| Compound | Space group | System | Method | Remark | Result |
|---|---|---|---|---|---|
| CuNi | P-6m2 | pressurized to 5 GPa | r2SCAN | doubtful | D(E) averaged from about 0.2 eV below to about 0.2 eV above E<sub>F</sub> 0.766 states/eV per atom; spin polarization ratio near the Fermi energy -48.31 %; maximum local spin moment 0.343 μB |
| rock-salt HfN | Fm-3m | - | rev-vdW-DF2 | - | D(E) averaged from about 0.2 eV below to about 0.2 eV above E<sub>F</sub> 0.305 states/eV per atom; mean Fermi velocity ⟨v<sub>F</sub>⟩ 10.78 10⁵ m/s |
| SrLuAl<sub>4</sub>Ge<sub>4</sub> | P2/m | under biaxial strain of +1.6% in the (001) plane | PBE | - | D(E) averaged from about 0.2 eV below to about 0.2 eV above E<sub>F</sub> 0.235 states/eV per atom; average in-plane normal stress (+ tensile, − compressive) 1.791 GPa |
| CdNi2Si | P63/mmc | - | PBEsol | - | D(E) averaged from about 0.2 eV below to about 0.2 eV above E<sub>F</sub> 0.483 states/eV per atom |
| Cu<sub>2</sub>In<sub>5</sub> | I4/mmm | pressurized to 8 GPa | r2SCAN | - | D(E) averaged from about 0.2 eV below to about 0.2 eV above E<sub>F</sub> 0.350 states/eV per atom |
| Mn<sub>3</sub>Co<sub>3</sub>GaGe | P4mm | - | PW91 | - | D(E) averaged from about 0.2 eV below to about 0.2 eV above E<sub>F</sub> 0.825 states/eV per atom; spin polarization ratio near the Fermi energy 6.98 %; maximum local spin moment 2.180 μB |
| ordered NiGe<sub>0.5</sub>Si<sub>0.5</sub> | P2<sub>1</sub>/m | [010] axis strained by +2%, remaining dimensions unchanged | PBE | - | D(E) averaged from about 0.2 eV below to about 0.2 eV above E<sub>F</sub> 0.315 states/eV per atom; E<sub>strain</sub> 3.169 meV per atom; σ<sub>uniaxial</sub> (tensile > 0) 3.793 GPa |
| CuO | P4<sub>2</sub>/mmc | under uniaxial strain of +2% in the [100] direction | PBEsol | - | D(E) averaged from about 0.2 eV below to about 0.2 eV above E<sub>F</sub> 0.538 states/eV per atom; mean Fermi velocity ⟨v<sub>F</sub>⟩ 3.063 10⁵ m/s; E<sub>strain</sub> 1.768 meV per atom; σ<sub>uniaxial</sub> (tensile > 0) 3.043 GPa |
| PtPd<sub>5</sub>Si<sub>3</sub> | Amm2 | under uniaxial strain of +2.25% in the [001] direction | LDA (VWN) | - | D(E) averaged from about 0.2 eV below to about 0.2 eV above E<sub>F</sub> 0.204 states/eV per atom |
| MnFePtNi | Pmmm | under uniaxial strain of +0.8% in the [100] direction | WC | - | D(E) averaged from about 0.2 eV below to about 0.2 eV above E<sub>F</sub> 1.152 states/eV per atom; spin polarization ratio near the Fermi energy -30.15 %; maximum local spin moment 3.254 μB |
| AuO<sub>2</sub> | Cmcm | under uniaxial strain of +1.6% in the [100] direction | PBE+D3(BJ) | - | D(E) averaged from about 0.2 eV below to about 0.2 eV above E<sub>F</sub> 0.771 states/eV per atom; E<sub>strain</sub> 3.518 meV per atom; σ<sub>uniaxial</sub> (tensile > 0) 4.945 GPa |
| HfZr<sub>2</sub>CN<sub>2</sub> | Imm2 | sheared by +1.8% between the [010] and [100] axes | PBEsol | - | D(E) averaged from about 0.2 eV below to about 0.2 eV above E<sub>F</sub> 0.279 states/eV per atom; E<sub>strain</sub> 1.970 meV per atom; shearing stress 2.912 GPa |
| AgInCuSn | Pm | - | PBE | - | D(E) averaged from about 0.2 eV below to about 0.2 eV above E<sub>F</sub> 0.348 states/eV per atom |
| Pb2NbSnO6 | P4/mmm | at 15 GPa | PBEsol | - | D(E) averaged from about 0.2 eV below to about 0.2 eV above E<sub>F</sub> 0.382 states/eV per atom |
| WAlN2 | P3m1 | -1.5% biaxial strain in the (0001) plane | PW91 | - | D(E) averaged from about 0.2 eV below to about 0.2 eV above E<sub>F</sub> 0.664 states/eV per atom; mean Fermi velocity ⟨v<sub>F</sub>⟩ 2.403 10⁵ m/s |
| As<sub>2</sub>IrCoO<sub>6</sub> | P4mm | - | LDA | - | D(E) averaged from about 0.2 eV below to about 0.2 eV above E<sub>F</sub> 0.578 states/eV per atom; spin polarization ratio near the Fermi energy -14.54 %; maximum local spin moment 1.127 μB |
| Ti2CN | Pmm2 | - | PBE | - | D(E) averaged from about 0.2 eV below to about 0.2 eV above E<sub>F</sub> 0.756 states/eV per atom; mean Fermi velocity ⟨v<sub>F</sub>⟩ 2.273 10⁵ m/s |
| TiNi<sub>2</sub>AuZn<sub>2</sub> | P4mm | under biaxial strain of -0.8% in the (100) plane | WC | - | D(E) averaged from about 0.2 eV below to about 0.2 eV above E<sub>F</sub> 0.736 states/eV per atom |
| Mo<sub>2</sub>TiN<sub>3</sub> | P-3m1 | pressurized to 1.5 GPa | SCAN | - | D(E) averaged from about 0.2 eV below to about 0.2 eV above E<sub>F</sub> 0.458 states/eV per atom |
| Ge<sub>2</sub>SbGaTe<sub>5</sub> | P3m1 | under biaxial strain of -1.5% in the (0001) plane | WC | - | D(E) averaged from about 0.2 eV below to about 0.2 eV above E<sub>F</sub> 0.320 states/eV per atom |
| ordered Ta<sub>0.5</sub>Nb<sub>0.5</sub>N | P-6m2 | pressurized to 6 GPa | PBEsol | - | D(E) averaged from about 0.2 eV below to about 0.2 eV above E<sub>F</sub> 0.086 states/eV per atom |
| Sr<sub>2</sub>ZrNbO<sub>6</sub> | P4/mmm | - | vdW-DF-cx | - | D(E) averaged from about 0.2 eV below to about 0.2 eV above E<sub>F</sub> 0.212 states/eV per atom |
| Cu<sub>2</sub>CdSnO<sub>4</sub> | P4mm | - | LDA+U | - | D(E) averaged from about 0.2 eV below to about 0.2 eV above E<sub>F</sub> 0.297 states/eV per atom; maximum local spin moment 0.000 μB |
| HfZr | P-6m2 | +3% biaxial strain in the (0001) plane | r2SCAN | - | D(E) averaged from about 0.2 eV below to about 0.2 eV above E<sub>F</sub> 0.737 states/eV per atom; E<sub>strain</sub> 24.50 meV per atom; average in-plane normal stress (+ tensile, − compressive) 5.523 GPa |